We ran DFT-r2SCAN on Ce2Co3Ga (P63/mmc) and found that its net spin moment is 0.00 μ_B/atom.
We ran rev-vdW-DF2 on Ta2Te3 (C2/m) and found that its net spin moment is 0.00 μ_B/atom.
When Lu3ScAl8 (R3m) is calculated with DFT-r2SCAN, the net spin moment is 0.00 μ_B/atom.
When cupric chromate (C2/c) is calculated with r2SCAN+U+rVV10, the net spin moment is 0.00 μ_B/atom.
We ran HSE06+D3 on Ga3As2P (Cmc21) and found that its net spin moment is 0.00 μ_B/atom.
We ran DFT-r2SCAN on Ir2ZnAl (Fm-3m) and found that its net spin moment is 0.00 μ_B/atom.
When Li2HgSiC2 (I-42d) is calculated with DFT-r2SCAN, the net spin moment is 0.00 μ_B/atom.
When YThAsTe2 (P21/m) is calculated with r2SCAN+rVV10, the net spin moment is 0.00 μ_B/atom.
We ran DFT-r2SCAN on Mn4SiBi2 (I4/mcm) and found that its net spin moment is 0.00 μ_B/atom.
When ThPdIn (P-62m) is calculated with DFT-r2SCAN, the net spin moment is 0.00 μ_B/atom.
We ran r2SCAN+rVV10 on K2Ba5Mg4Mn8As12 (P-3m1) and found that its net spin moment is 0.00 μ_B/atom.
When PtBe (P4/mmm) is calculated with DFT-r2SCAN, the net spin moment is 0.00 μ_B/atom.
We ran r2SCAN+rVV10 on PoO(TeO3) (P212121) and found that its net spin moment is 0.00 μ_B/atom.
We ran r2SCAN+rVV10 on CsSc10Te12 (P2/m) and found that its net spin moment is 0.00 μ_B/atom.
When MgZnSnIrSbO8 (P212121) is calculated with DFT-HSE06, the net spin moment is 0.00 μ_B/atom.
When TaNbO5 (Cc) is calculated with r2SCAN+rVV10, the net spin moment is 0.00 μ_B/atom.
When Er11Ni8Bi11 (C2) is calculated with r2SCAN+rVV10 (remark: 4f moments left out), the net spin moment is 0.00 μ_B/atom.
We ran r2SCAN+rVV10 on indium monochloride (Cmcm) and found that its net spin moment is 0.00 μ_B/atom.
When Ti3W3Be4Si2 (Amm2) is calculated with DFT-r2SCAN, the net spin moment is 0.00 μ_B/atom.
We ran DFT-r2SCAN on Sc6Pd16Si7 (Fm-3m) and found that its net spin moment is 0.00 μ_B/atom.
We ran r2SCAN+rVV10 on Ca3CdO4 (P4/nmm) and found that its net spin moment is 0.00 μ_B/atom.
When Hf2Zr3Si3 (P63/mcm) is calculated with DFT-r2SCAN, the net spin moment is 0.00 μ_B/atom.
We ran DFT-r2SCAN on YMnBi2 (P4/nmm) and found that its net spin moment is 0.00 μ_B/atom.
We ran r2SCAN+rVV10 on Mg4PoSe3 (P-6m2) and found that its net spin moment is 0.00 μ_B/atom.
When Ni3SnGe2 (P6/mmm) is calculated with DFT-r2SCAN, the net spin moment is 0.00 μ_B/atom.
When Cs3FeMo2(SO4)6 (P-3) is calculated with r2SCAN+U (remark: the magnetic order is undecided), the net spin moment is 0.03 μ_B/atom.
We ran DFT-r2SCAN on Co2GeAs3 (Pm) (remark: the magnetic order is undecided) and found that its net spin moment is 0.00 μ_B/atom.
When PbPtTeO6 (P-31c) is calculated with DFT-r2SCAN, the net spin moment is 0.00 μ_B/atom.
When Ba3HfO5 (I4/mcm) is calculated with DFT-r2SCAN, the net spin moment is 0.00 μ_B/atom.
When FrLi2Al6Sb3Te6 (P-4m2) is calculated with r2SCAN+D4, the net spin moment is 0.00 μ_B/atom.
When Mn3FeOs4 (P4/mmm) is calculated with DFT-r2SCAN, the net spin moment is 0.04 μ_B/atom.
When CdZnSeS (P3m1) is calculated with DFT-r2SCAN, the net spin moment is 0.00 μ_B/atom.